Q: What does vdW-DF2 give for a Sb dopant on a Sn site in BaGaSnH [P3m1] (1 in every 9 substituted) (remark: doubtful: it includes the strain energy of another functional's geometry)?
A: The substitution energy is -0.24 eV.

Task: estimate the optB86b-vdW result for Ni substituting for Ru in RuN2 [Pnnm] (1 in 8) (remark: doubtful: it includes the strain energy of another functional's geometry).
Answer: substitution energy 0.12 eV